DFT results

BaLuHO2 (space group P3221)
functional: r2SCAN
in-plane (ab) electron effective mass: 3.7 m_0
electron mass parallel to the c-axis: 0.95 m_0